Calculated properties

| Formula | Space group | Case | experiment | Theory | E$_{vac}$ − E$_{F}$ [eV] |
|---|---|---|---|---|---|
| NiCu | C2/m | (100) surface, 12.1 Å film | - | vdW-DF-C09 | 5.2 |
| TaTiRu2 | P4/mmm | (110) surface, 6.6 Å film | - | GGA-PBE | 4.6 |
| ordered Zr$_{0.8}$Ti$_{0.2}$C | C2/m, monoclinic | (1 0 0) face, 14.2 Å thick film | - | r²SCAN | 3.4 |
| TaN (tantalum nitride) | P6$_{3}$/mmc, hexagonal | (10$\bar{1}$0) face, 7.7 Å thick film | TaN (phase not stated): work function = 4.3 eV (film, approximate, gate metal) | GGA-PBEsol | 4.0 |
| AuSbTe$_{2}$ | R3m, rhombohedral | (11$\bar{2}$0) face, 6.2 Å thick film | - | GGA-PBE | 4.7 |
| C49 titanium disilicide | Cmcm, orthorhombic | (1 0 0) face, 3.5 Å thick film | TiSi2 (Fddd): work function = 3.95 eV | r²SCAN | 4.5 |
| B2 CoFe | Pm-3m | (110) surface, 6.0 Å film | - | GGA-PBE | 4.8 |
| Pb$_{3}$GeSn$_{2}$ | Imm2, orthorhombic | (0 1 0) face, 7.0 Å thick film | - | PBEsol+D3(BJ) | 4.4 |